Computed values

barium scandium chromium nitride (Ba2ScCrN4) in Pca21 by r2SCAN → theoretical E_gap 0.0 eV
Cu1 In1 N4 Si1 Sn2 in P1 by r2SCAN+rVV10 → theoretical E_gap 0.0 eV